Simulation summary

Q: What does rev-vdW-DF2 give for a neutral vacancy on the W sublattice in WMoSe$_4$ (Pmmn) (24-atom cell)?
A: The mean outward shift of the defect site's first shell of neighbours is -0.053 Å and the largest shift of a host atom is 0.066 Å.

Task: estimate the r2SCAN+D3(BJ) result for a neutral Hf vacancy in HfSnSSe3 (P3m1) (24-atom cell).
Answer: mean outward shift of the defect site's first shell of neighbours -0.032 Å and largest shift of a host atom 0.080 Å

Q: What does DFT-PBEsol give for a neutral vacancy on the Cd sublattice (V(Cd)) in α-CdSO₄ (calculated in a cell of 24 atoms)?
A: The mean outward shift of the defect site's first shell of neighbours is 0.026 Å and the largest shift of a host atom is 0.443 Å.

Task: estimate the DFT (LDA) result for a neutral W vacancy (site 1 of 2) in WMo3N2 (Pmm2) (24-atom cell).
Answer: mean outward shift of the defect site's first shell of neighbours -0.010 Å and largest shift of a host atom 0.110 Å

Task: estimate the DFT-PBE result for a neutral vacancy on the As sublattice in SrMg$_2$As$_2$ (P-3m1) (under -3% of biaxial strain in the (0001) plane (on the ordered crystal's own axes), 30-atom cell).
Answer: mean outward shift of the defect site's first shell of neighbours -0.124 Å and largest shift of a host atom 0.203 Å

Q: What does r2SCAN+D3(BJ) give for a neutral vacancy on the Se sublattice (site 1 of 3) in In$_4$Se$_3$S (P3m1) (32-atom cell)?
A: The mean outward shift of the defect site's first shell of neighbours is -0.251 Å and the largest shift of a host atom is 0.256 Å.

Q: What does DFT-PBEsol give for a neutral vacancy on the O sublattice (site 3 of 3) in Sn$_3$GeO$_8$ (Immm) (24-atom cell)?
A: The mean outward shift of the defect site's first shell of neighbours is -0.027 Å and the largest shift of a host atom is 0.178 Å.

Q: What does DFT-r2SCAN give for a neutral vacancy on the O sublattice (next to 2 Ti) in Pb$_2$ZrTiO$_6$ (Pm) (30-atom cell)?
A: The mean outward shift of the defect site's first shell of neighbours is 0.199 Å and the largest shift of a host atom is 0.251 Å.

Task: estimate the DFT-PBEsol result for a neutral vacancy on the As sublattice (next to 3 Al and 1 Ga) in GaAl$_2$As$_3$ (P3m1) (under +1% of biaxial strain in the (0001) plane ({111} on the underlying cubic axes), 54-atom cell).
Answer: mean outward shift of the defect site's first shell of neighbours -0.265 Å and largest shift of a host atom 0.719 Å

Task: estimate the DFT-PBE result for neutral S on the Se site (next to 3 Sn) in TiSn$_3$S$_6$Se$_2$ (Cm) (24-atom cell).
Answer: mean outward shift of the defect site's first shell of neighbours -0.015 Å and largest shift of a host atom 0.022 Å

Task: estimate the DFT-PBE result for a neutral vacancy on the S sublattice in CsGaS$_2$-mC16 (32-atom cell).
Answer: mean outward shift of the defect site's first shell of neighbours -0.177 Å and largest shift of a host atom 0.310 Å

Q: What does DFT-PBEsol give for a neutral vacancy on the N sublattice (site 1 of 3) in Sc$_3$Al$_2$N$_5$ (R-3m) (40-atom cell)?
A: The mean outward shift of the defect site's first shell of neighbours is 0.063 Å and the largest shift of a host atom is 0.078 Å.

Task: estimate the DFT-r2SCAN result for a neutral In vacancy (site 1 of 3) in In3GaP4 (Cm) (32-atom cell).
Answer: mean outward shift of the defect site's first shell of neighbours -0.068 Å and largest shift of a host atom 0.408 Å

Task: estimate the DFT-PBEsol result for a neutral vacancy on the Ta sublattice (14-fold site) in Zr$_2$Ta$_3$ (R-3m) (35-atom cell).
Answer: mean outward shift of the defect site's first shell of neighbours -0.152 Å and largest shift of a host atom 1.409 Å

Task: estimate the DFT-PBE result for a neutral vacancy on the Si sublattice in SnSiO$_4$ (P-42$_1$m) (24-atom cell).
Answer: mean outward shift of the defect site's first shell of neighbours 0.146 Å and largest shift of a host atom 0.204 Å

Q: What does r2SCAN+D3(BJ) give for neutral S on the Sn site in HfSnS$_4$ (P-3m1) (24-atom cell)?
A: The mean outward shift of the defect site's first shell of neighbours is -0.083 Å and the largest shift of a host atom is 0.085 Å.

Task: estimate the DFT-PBEsol result for a neutral vacancy on the P sublattice (next to 3 Ga and 1 In) in InGaP$_2$ (P3m1) (36-atom cell).
Answer: mean outward shift of the defect site's first shell of neighbours -0.162 Å and largest shift of a host atom 0.856 Å

Task: estimate the DFT-PBE result for a neutral vacancy on the Cd sublattice in CdZnO$_2$ (P3m1) (36-atom cell).
Answer: mean outward shift of the defect site's first shell of neighbours 0.052 Å and largest shift of a host atom 0.161 Å

Task: estimate the DFT-PBE result for neutral Ti on the Hf site (4-fold site) in Hf$_2$ZrTiO$_8$ (I-4) (24-atom cell).
Answer: mean outward shift of the defect site's first shell of neighbours -0.162 Å and largest shift of a host atom 0.250 Å

Task: estimate the DFT-PBE result for neutral Ti on the Ru site in B2 TiRu (32-atom cell).
Answer: mean outward shift of the defect site's first shell of neighbours 0.030 Å and largest shift of a host atom 0.030 Å

Task: estimate the DFT-PBEsol result for a neutral Cd vacancy in CdHgSTe (P3m1) (under +0.8% of biaxial strain in the (0001) plane (on the ordered crystal's own axes), 36-atom cell).
Answer: mean outward shift of the defect site's first shell of neighbours -0.377 Å and largest shift of a host atom 0.423 Å

Q: What does DFT-PBE give for neutral In on the Sc site in Sc$_2$InAlN$_4$ (Pmmm) (32-atom cell)?
A: The mean outward shift of the defect site's first shell of neighbours is 0.046 Å and the largest shift of a host atom is 0.176 Å.

Task: estimate the DFT-PBEsol result for a neutral In-on-Ga antisite (site 2 of 2) in InGa2Al3P6 (Cm) (36-atom cell).
Answer: mean outward shift of the defect site's first shell of neighbours 0.140 Å and largest shift of a host atom 0.152 Å

Task: estimate the r2SCAN+rVV10 result for a neutral Mo-on-Se antisite in MoSSe (P-6m2) (24-atom cell).
Answer: mean outward shift of the defect site's first shell of neighbours -0.059 Å and largest shift of a host atom 0.070 Å

Task: estimate the DFT-PBEsol result for a neutral vacancy on the Si sublattice (site 6 of 8) in GeSi$_2$ (P3m1) (36-atom cell).
Answer: mean outward shift of the defect site's first shell of neighbours -0.362 Å and largest shift of a host atom 0.719 Å

Task: estimate the DFT-PBEsol result for a neutral vacancy on the As sublattice in CuAu-I InAlAs$_2$ (32-atom cell).
Answer: mean outward shift of the defect site's first shell of neighbours -0.213 Å and largest shift of a host atom 0.562 Å

Task: estimate the DFT-PBEsol result for a neutral vacancy on the Hf sublattice (site 1 of 2) in Hf$_3$ZrO$_8$ (I-42m) (24-atom cell).
Answer: mean outward shift of the defect site's first shell of neighbours 0.274 Å and largest shift of a host atom 0.360 Å

Q: What does DFT-PBE give for a neutral vacancy on the Ru sublattice in FeSi-type RuSi (32-atom cell)?
A: The mean outward shift of the defect site's first shell of neighbours is -0.069 Å and the largest shift of a host atom is 0.174 Å.

Task: estimate the DFT-PBEsol result for a neutral vacancy on the Ga sublattice (site 1 of 2) in defect chalcopyrite CdGa$_2$Se$_4$ (35-atom cell).
Answer: mean outward shift of the defect site's first shell of neighbours -0.548 Å and largest shift of a host atom 0.947 Å

Q: What does DFT-PBE give for a neutral Ti vacancy in TiWAl6 (P4/mmm) (32-atom cell)?
A: The mean outward shift of the defect site's first shell of neighbours is -0.019 Å and the largest shift of a host atom is 0.122 Å.

Q: What does DFT (LDA) give for a neutral Se-on-S antisite (site 2 of 2) in Sn6S3SeTe2 (P-1) (24-atom cell)?
A: The mean outward shift of the defect site's first shell of neighbours is 0.057 Å and the largest shift of a host atom is 0.059 Å.

Task: estimate the DFT-r2SCAN result for a neutral vacancy on the W sublattice in WMoN$_2$ (P6$_3$/mmc) (32-atom cell).
Answer: mean outward shift of the defect site's first shell of neighbours 0.038 Å and largest shift of a host atom 0.212 Å